{"compound": "orthorhombic ordered Cs2CaCl2I1.5Br0.5", "space_group": "No. 38", "method": "DFT-HSE06", "electron band mass [m₀]": 0.35}
{"compound": "Ga3Al2P3Sb2", "space_group": "R3m", "system": "(11-20) surface, 4.0 Å film", "method": "DFT-HSE06", "electron affinity [eV]": 3.4}